DFT results

According to r2SCAN meta-GGA, vacancy-compensated Ca-doped Pca2₁ Hf₀.₅Zr₀.₅O₂, Ca on 6.25% of cation sites and vacancies on 3.12% of O sites ((111) epitaxial film, biaxial strain of +2%, alloy modelled by one Hf₁₅Zr₁₅Ca₂O₆₂ SQS, spatially uniform switching where the spacer layers turn polar and the polar layers turn into spacers) (remark: the same calculation in r2SCAN+rVV10 missed its lab check; real films switch at far lower fields) has an intrinsic coercive field from the maximum slope of the switching path, forward of 5.5 MV/cm and an intrinsic coercive field for backward switching, from the steepest slope of the energy path of 3.1 MV/cm.

According to r²SCAN+rVV10, ZrO₂:(Zn,W) in the polar Pca2₁ phase, on 6.25% and 6.25% of cation sites respectively (fully relaxed at zero stress, one Zr₂₈Zn₂W₂O₆₄ special quasirandom structure, uniform switching path that exchanges the polar and spacer layers) (remark: this method missed its lab check; another path to the same state is lower; real films switch at far lower fields) has an intrinsic coercive field from the maximum slope of the switching path, forward of 11.7 MV/cm and an intrinsic coercive field for backward switching, from the steepest slope of the energy path of 9.0 MV/cm.

According to r2SCAN meta-GGA, polar orthorhombic (Pca21) HfO2 with Sr on 6.25% of the cation sites and Nb on 12.5% of the cation sites (stress-free, one quasi-random Hf26Nb4Sr2O64 cell, uniform polarization reversal through the tetragonal structure) (remark: the same calculation in r2SCAN+rVV10 missed its lab check; the tetragonal structure is distorted; real films switch at far lower fields) has an intrinsic coercive field from the maximum slope of the switching path, forward of 12.2 MV/cm and an intrinsic coercive field for backward switching, from the steepest slope of the energy path of 15.9 MV/cm.

At the r²SCAN+rVV10 level, wurtzite-type AlN with beryllium substituted on 8.33% and tin on 8.33% of the cation sites (cell relaxed to zero stress, single Al₄₀Be₄Sn₄N₄₈ SQS, all units switched together via the layered hexagonal phase) (remark: this method missed its lab check; real films switch at far lower fields) shows an intrinsic coercive field from the maximum slope of the switching path, forward of 27.1 MV/cm and an intrinsic coercive field for backward switching, from the steepest slope of the energy path of 28.1 MV/cm.